Calculated properties

* NiAg2Cu4 in I4mm: PET-OMat-S (machine-learned potential) lowest optical phonon at the zone centre (negative if imaginary) 71.02 cm⁻¹
* As<sub>5</sub>In<sub>6</sub>P in P3m1, +2.4% equibiaxial strain in (0001): GFN1-xTB (tight binding) lowest optical phonon at the zone centre (negative if imaginary) 13.18 cm⁻¹
* SnSiO4 in Cmmm, +1.2% biaxial strain in the (010) plane: MACE-MPA-0 (machine-learned potential) lowest optical phonon at the zone centre (negative if imaginary) 160.5 cm⁻¹
* CCaFKO<sub>3</sub> in P-6m2: GGA-PBE lowest optical phonon at the zone centre (negative if imaginary) 77.00 cm⁻¹, mean electronic relative permittivity 2.393, long-wavelength refractive index (mean over directions) 1.547, birefringence (extraordinary less ordinary index) -0.128
* CaSn<sub>2</sub>Zn in P4/mmm: PET-OMat-S (machine-learned potential) lowest optical phonon at the zone centre (negative if imaginary) 48.61 cm⁻¹
* PbPdRuZn in P4mm, -0.8% equibiaxial strain in (001): GGA-PBEsol lowest optical phonon at the zone centre (negative if imaginary) 88.19 cm⁻¹
* CdCoF<sub>4</sub> in Cmmm: PET-OMat-S (machine-learned potential) lowest optical phonon at the zone centre (negative if imaginary) 38.85 cm⁻¹
* Ge<sub>11</sub>Si in Cm: PET-OMat-S (machine-learned potential) lowest optical phonon at the zone centre (negative if imaginary) 54.66 cm⁻¹
* ordered TlCl<sub>0.5</sub>I<sub>0.5</sub> in Amm2, [100] axis strained by -4.5%, remaining dimensions unchanged: GGA-PBEsol lowest optical phonon at the zone centre (negative if imaginary) 12.75 cm⁻¹
* Cl<sub>2</sub>ORu, freestanding sheet, ε<sub>biax</sub> = -1% in plane: GGA-PBE lowest optical phonon at the zone centre (negative if imaginary) 131.9 cm⁻¹
* Bi<sub>2</sub>FeO<sub>6</sub>Sc in R3, +0.75% equibiaxial strain in (0001): GGA-PBEsol (remark: not the ground state) lowest optical phonon at the zone centre (negative if imaginary) 80.24 cm⁻¹
* Hf2Au in I4/mmm, +1.5% biaxial strain in the (001) plane, other dimensions held: PET-MAD-S 1.6 (machine-learned potential) lowest optical phonon at the zone centre (negative if imaginary) 78.10 cm⁻¹
* ordered GaP<sub>0.25</sub>As<sub>0.25</sub>Sb<sub>0.5</sub> in Ama2: MACE-MPA-0 (machine-learned potential) lowest optical phonon at the zone centre (negative if imaginary) 49.02 cm⁻¹
* Li2PbNAs in P4/mmm, +1% biaxial strain in the (001) plane, other dimensions held: optB88-vdW lowest optical phonon at the zone centre (negative if imaginary) -45.62 cm⁻¹
* In4Al2B2Sb3As5 in C2: PET-OMAD-S+D3(BJ) (machine-learned potential) lowest optical phonon at the zone centre (negative if imaginary) 39.75 cm⁻¹
* ordered MgSn<sub>0.75</sub>Si<sub>0.25</sub>P<sub>2</sub> in P3m1: PET-OMat-S (machine-learned potential) lowest optical phonon at the zone centre (negative if imaginary) 45.63 cm⁻¹